NpNiSi2 (Cmcm): theory against experiment

### Band gap
| source | value | notes |
|---|---|---|
| lab | 0 eV | a metal, no gap |
| DFT-r2SCAN | 0.00 eV | calculated |